{"compound": "NaGaGeO4", "space_group": "I-4, No. 82", "method": "PBEsol+D3", "remark": "doubtful: it relaxed to a cell whose proportions differ from the given one's by over 8%", "calculated widest gap near the Fermi level [eV]": 3.270, "calculated gap between filled and empty levels [eV]": 3.270}
{"compound": "BaZnSn intermetallic", "space_group": "P6_3/mmc, No. 194", "system": "(11-20) slab, 4.6 Å thick film", "method": "GAM", "calculated band gap [eV]": 0.30}